First-principles data

tetragonal MoSi$_2$(110) ∥ α-quartz SiO$_2$(0001) (O-terminated) coincidence interface with Cl on an Si site, one impurity atom per 1.59 nm², near-coincidence match of 9:7 surface cells, in-plane rotation 19°, misfit accommodated by straining SiO$_2$ 4.4% and 4%
functional: r²SCAN
remark: this method missed its lab check; an idealized interface, with no sites tried inside the SiO2; the partner has distorted; the fracture surfaces are metastable; the conductor would break within itself first; the bare oxygen-rich face may have a lower form
Δ(2γ_int) per solute atom in the Rice-Wang model, solute on the MoSi$_2$ fracture surface (negative = embrittling): -2.15 eV
change in interfacial work of separation ΔW$_{sep}$ per area, solute on the MoSi$_2$ side after fracture: -0.22 J m⁻²

Ta substituting for Ir at the Σ3 (112)[1-10] symmetric tilt grain boundary in CsCl-type IrAl, one solute atom per 0.88 nm²
functional: r²SCAN
remark: not checked against measurements
solute-induced change in the work of separation per solute atom in the Rice-Wang model, solute staying where cleavage leaves it (negative = embrittling): -0.40 eV
work of separation with solute minus that without, per area (solute not moved to another surface site after cleavage): -0.07 J m⁻²
as-cleaved fracture-surface segregation energy relative to substitutional solute in bulk IrAl (negative = attractive): -1.47 eV

nickel substituted on a Ti site at the CSL interface between C54-type TiSi$_2$(001) and Si-terminated 3C-SiC(111), 1 solute atom/0.59 nm², supercell matching 3:7 surface cells, rotation θ = 10.7°, ε(SiC) = 1.6%, 1%, with a < b < c
functional: GGA-PBEsol
remark: the same calculation in r2SCAN missed its lab check; an idealized interface, with no sites tried inside the SiC
Δ(2γ_int) per solute atom in the Rice-Wang model, solute on the TiSi$_2$ fracture surface (negative = embrittling): -0.37 eV

interstitial F at the coincidence interface of Al-terminated θ-CuAl2(001) with Ti(0001), one solute atom per 1.08 nm², matched at 3:15 surface cells, rotated by 15°, Ti strained by 0.1% and -3.6%
functional: RPBE
remark: the same calculation in r2SCAN missed its lab check; an idealized interface, with no sites tried inside the Ti; the partner has distorted; may depend strongly on the coverage; the interface was relaxed in a higher electronic state; the conductor would break within itself first; the fracture surfaces are metastable
Δ(2γ_int) per solute atom in the Rice-Wang model, solute on the CuAl$_2$ fracture surface (negative = embrittling): -1.09 eV

interfacial Ru in the Mo(110)/N-TaN(0001) coincidence interface (N-terminated TaN, WC structure type), one impurity atom per 1.05 nm², near-coincidence match of 15:14 surface cells, in-plane rotation 0.4°, misfit accommodated by straining TaN 1.4% and -0.7%
functional: RPBE
remark: the same calculation in r2SCAN missed its lab check; an idealized interface, with no sites tried inside the TaN; the fracture surfaces are metastable
Rice-Wang change in work of separation per solute atom, solute on the Mo fracture surface (negative if embrittling): -0.37 eV

Ru at the coincidence interface of Ir(111) with two sheets of graphene, one solute atom per 0.83 nm², matched at 13:16 surface cells, rotated by 13.9°, graphene strained by -0.5% and -0.5%
functional: RPBE+D4
remark: the same calculation in r2SCAN missed its lab check; an idealized interface, with no sites tried inside the graphene
Rice–Wang ΔW$_{sep}$ per solute atom (solute on the graphene fracture surface, < 0 if embrittling): 5.77 eV

interstitial O at the coincidence interface of C54 TiSi2(001) with bcc Ta(110), one solute per 1.18 nm² of interface, 6:15 commensurate surface cells, twist angle 10.7°, in-plane strains of 1.6% and 0.2% in Ta, axes chosen so that a < b < c
functional: RPBE
remark: the same calculation in r2SCAN missed its lab check; an idealized interface, with no sites tried inside the Ta; the conductor would break within itself first
Rice-Wang change in work of separation per solute atom, solute on the Ta fracture surface (negative if embrittling): -1.46 eV

Na solute atom at a CSL interface of Cu(111) and Ru(0001), 0.72 nm² of interface per solute atom, supercell with 13:12 surface cells, rotation angle 16.1°, in-plane strains in Ru of -2.7% and -2.7%
functional: r²SCAN
remark: this method missed its lab check; an idealized interface, with no sites tried inside the Ru; the conductor would break within itself first
Rice-Wang change in work of separation per solute atom, solute on the Ru fracture surface (negative if embrittling): -2.58 eV
change in ideal work of separation per area, solute remaining on the Ru surface: -0.57 J m⁻²